formula; symmetry; method; remark; energy relative to the P312 order [meV/atom]
CsYMnCl6; P-31m; PBEsol+SOC; doubtful: it includes the strain energy of another functional's geometry; 71.08
trigonal HfNbSnS6; P-31m, #162; SCAN+rVV10; doubtful: it includes the strain energy of another functional's geometry; 10.39